Simulation summary

β-Si3N4(0001) (NH2: 6.0 nm⁻², NH: 6.0 nm⁻²), band of the Si-N stretch of NH2 bonded to Si (mixed with the motion of the slab's own bonds; one mode per cell) at the reacting site after the step N-H* + Hf(NMe2)4 → N-Hf(NMe2)3* + HNMe2, 1.5 nm² cell
functional: r2SCAN+rVV10
remark: not checked against measurements; the product may have lower forms
IR intensity per cell from the dynamic dipole normal to the surface: 0.4 km/mol

amorphous SiO2 with 4.1 OH/nm², band of the antisymmetric Si-Cl stretch of Cl bonded to Si (mixed with the skeletal bend at Si bonded to C, two Cl and O; one mode per cell) at the reacting site after the step O-H* + Si(nPr)Cl3 → O-Si(nPr)Cl2* + HCl, 1.5 nm² cell
functional: r2SCAN+rVV10
remark: not checked against measurements; one small patch, and a learned potential made the glass; the product may have lower forms
IR intensity per cell from the dynamic dipole normal to the surface: 53 km/mol

clean Si(001)-(2×1) surface, band of the torsion of BH2 bonded to Si (one mode per cell) at the reacting site after the step BH3(g) → BH2* + H* (at the two atoms of one dimer (bare Si and bare Si)), 2.4 nm² cell
functional: rev-vdW-DF2
remark: not checked against measurements; the product may have lower forms
IR intensity per cell from the dynamic dipole normal to the surface: 0.0 km/mol

amorphous Al2O3 with 7.2 OH/nm², band of the O-H stretch of OH bonded to Al (one mode per cell) at the reacting site before the step O-H* + SiMe3(NMe2) → O-SiMe3* + HNMe2, 1.1 nm² cell
functional: DFT (PBEsol)
remark: not checked against measurements; one small patch, and a learned potential made the glass; rough, from few k-points
per-cell infrared absorption intensity summed over x and y in the surface plane: 30 km/mol

NH2/H-terminated AlN(10-10) (one NH2 on each surface Al, one H on each surface N), band of the N-H stretch of hydrogen-bonded NH bonded to three Al (one mode per cell) at the reacting site after the step N-H* + Hf(NEtMe)4 → N-Hf(NEtMe)3* + HNEtMe, 0.9 nm² cell
functional: DFT (PBEsol)
remark: not checked against measurements; the product may have lower forms; rough, from few k-points
per-cell infrared absorption intensity summed over x and y in the surface plane: 480 km/mol